First-principles data

Formula  Space group  System  Theory  Remark  Result
zincblende SiGe  F-43m  point defect Ir<sub>Si</sub>, ordered alloy, total magnetic moment 0 μB for q = +1 and 1 μB for q = 0  r²SCAN + one-dimensional multiphonon theory with HSE06 coupling  from an extrapolated curve; other routes probably dominate; such values missed their lab check badly, and real capture can be far faster  direct multiphonon capture cross-section at 300 K (hole capture at charge 0) 6.1e-18 cm²
O transfer to the surface (MoOCl<sub>4</sub>* → MoCl<sub>4</sub>* + O*) on the Si-terminated (112) slab of tetragonal MoSi<sub>2</sub> with a preadsorbed Cl layer of 6.5 atoms nm⁻²  -  surface cell area 1.24 nm²  harmonic transition-state theory on RPBE//rev-vdW-DF2  the surface itself rearranges; the layer rearranges into a higher form than its reference, and a lower one may exist; an adsorbed state may be short-lived; may include a further rebuilding of the surface; the barrier may be far too high, as the top wasn't joined to the reactant; no saddle, as the path falls straight to the products; may be too fast, as any rise to the separated fragments isn't counted; the reactant is unbound in this method, so this means little  log10 of the forward rate constant in s⁻¹ (200 °C) -10.1; log10 of the forward rate constant in s⁻¹ (300 °C) -6.5; log10 of the forward rate constant in s⁻¹ (400 °C) -4.0
vacancy on the P site near the interface of HfO<sub>2</sub> and In-terminated InP (001)  -  2.0 Å into the InP from interface 2, the lower cation-terminated (001) face of InP against HfO2, at a site bonded to 4 In  HSE  one site in one model; one charge is only metastable; the defect moves or rebonds away from this site; not converged with the cell's size; this method missed its lab check  transition level above valence band of InP (-2/-3) 1.57 eV; transition level below conduction band of InP (-2/-3) -0.25 eV; transition level above valence band of amorphous HfO2 (-2/-3) 3.11 eV; transition level below conduction band of amorphous HfO2 (-2/-3) 2.45 eV
gaseous RhClBr  -  name: bromochlororhodium  G0W0@ωB97X-D3(BJ)//ωB97X-D3(BJ)  not checked against measurements  binding energy of occupied level 13 (counted from the highest, with levels of like energy grouped) 24.8 eV